Calculated properties

We ran DFT (PBEsol) on selenium incorporated on the chlorine sublattice (Se_Cl) (site 1 of 2) in Rb4HCl3 (space group P4/mmm) (1/12 substitution) and found that its unit-cell parameter a is 4.594 angstrom, its c lattice constant is 12.95 angstrom, its avg. dopant–NN distance (6 neighbors) is 3.286 angstrom and its atomic volume change ΔΩ/Ω_0 is 1.789 %.

When a neutral vacancy on the germanium sublattice (V_Ge) in β-germanium nitride (space group P6_3/m) (28-site supercell, μ_N at the N-rich limit) is calculated with DFT (PBEsol), the defect formation enthalpy ΔH_f is 9.1 eV.

We ran DFT (PBEsol) on a neutral vacancy on the gallium sublattice (V_Ga) (next to 4 N) in Ga3AlN3As (space group P3m1) (32 atoms per supercell) and found that its average outward displacement of the defect's nearest neighbors is 0.140 angstrom and its largest host-atom relaxation distance is 0.568 angstrom.

When Hf2ZrC3 (space group P2/m) is calculated with DFT (PBEsol), the density of states N(E) averaged over approximately E_F ± 0.4 eV is 0.146 states/eV per atom.